First-principles data

RPBE gives diffusion of the pair of substitutional Cu and a vacancy on Al sites along the Σ3 (112)[1-10] symmetric tilt grain boundary in L12 Al3Sc (remark: not checked against measurements) a segregation energy from the same defect in bulk Al3Sc (negative if bound) of -0.23 eV.